Relaxed structures from a DFT study of the ligand transfer F* + SiCl4 → Cl* + SiFCl3, which hands Cl to a top Hf atom (originally bonded to 6 F) on amorphous HfF4

They can include metastable forms and reference structures, such as a clean host or a free molecule. Learned potentials proposed many of the starting structures, and made any amorphous part.

A slab (Cl4F84Hf21Si), relaxed in r2SCAN+rVV10 with the first 41 atoms held:
110
Lattice="11.8 0 0 0 11.8 0 0 0 27.5" pbc="T T F"
F 5.717 9.584 6
F 1.492 7.548 6.907
F 9.397 2.659 7.144
F 1.214 11.111 7.293
F 5.964 4.958 7.647
F 2.848 3.16 7.697
F 9.274 11.02 7.718
F 5.382 11.571 7.737
F 3.58 6.214 7.822
F 3.494 8.928 7.803
Hf 5.394 9.531 7.841
F 5.854 7.575 8.051
F 11.416 1.073 8.326
F 5.754 2.096 8.572
F 0.294 3.442 8.555
F 7.288 9.639 8.612
F 8.407 6.707 8.658
Hf 2.073 7.484 8.687
Hf 10.201 2.698 8.822
F 10.072 4.825 8.817
F 11.653 7.276 8.796
F 3.118 0.094 8.944
F 1.584 5.478 9.087
Hf 5.205 5.897 9.073
Hf 1.021 11.507 9.11
F 1.482 9.423 9.271
Hf 2.189 3.504 9.42
Hf 8.826 10.73 9.517
Hf 5.036 0.693 9.615
F 9.318 0.978 9.594
F 9.474 8.8 9.646
Hf 9.971 6.732 9.745
F 4.931 10.3 9.732
F 11.016 10.793 9.744
F 8.427 3.249 9.844
F 3.878 7.447 9.807
F 1.375 1.622 9.867
F 7.02 11.754 9.894
F 3.743 4.77 10.005
F 3.712 2.307 10.123
F 6.196 4.356 10.172
F 6.274 6.848 10.536
F 10.864 2.775 10.874
F 1.66 7.321 10.864
F 10.913 5.334 10.998
F 1.725 11.216 11.129
F 6.022 1.927 11.166
F 11.092 7.781 11.23
F 1.291 3.809 11.308
F 8.685 6.658 11.337
F 4.154 0.236 11.478
Hf 7.343 3.403 11.539
F 7.39 8.909 11.54
F 9.025 11.042 11.6
F 8.416 1.656 12.007
F 11.29 0.406 12.098
F 9.148 4.092 12.21
F 6.879 5.18 12.376
Hf 11.329 3.988 12.484
Hf 6.97 7.285 12.496
F 2.301 9.226 12.491
F 4.936 7.173 12.647
Hf 0.798 7.775 12.628
F 0.617 5.713 12.838
F 11.566 9.577 12.826
Hf 2.891 11.148 12.791
F 4.635 10.089 12.873
F 2.371 1.36 13.037
Hf 9.682 0.49 13.111
F 4.175 4.453 13.283
F 10.514 2.384 13.449
F 6.775 2.958 13.494
F 2.518 6.929 13.535
F 10.849 7.349 13.631
F 1.101 3.38 13.749
F 4.607 1.492 13.801
F 8.459 6.951 13.877
F 6.683 8.808 13.938
F 9.483 10.445 14.047
F 6.542 11.533 13.961
F 1.282 11.053 14.067
F 10.428 4.863 14.195
Hf 3.08 2.897 14.311
F 6.136 6.232 14.465
Hf 4.162 6.263 14.522
F 8.355 1.233 14.577
F 0.948 8.526 14.666
F 10.969 0.288 14.765
F 3.583 11.006 14.788
F 4.248 8.382 14.879
Hf 5.424 10.069 14.91
Hf 11.417 10.071 14.911
Hf 6.367 1.652 15.037
F 2.782 4.741 15.162
Hf 9.974 6.524 15.316
F 4.892 3.105 15.445
F 10.171 8.561 15.7
F 2.496 1.95 15.81
F 5.518 0.129 16.07
F 11.612 6.254 16.2
F 9.968 2.573 16.418
F 4.279 6.332 16.394
F 6.222 9.457 16.501
F 7.097 2.361 16.613
F 0.265 10.35 16.645
Cl 8.398 5.789 16.847
Cl 9.128 11.722 17.406
Si 10.047 1.714 17.738
Cl 0.187 1.424 18.154
Cl 9.116 2.69 19.221
